Simulation summary

According to DFT (PBE), NaLiTaNbO6 (C2, no. 5) has an average nearest-neighbor distance at the 7-coordinate Na site of 2.509 angstrom.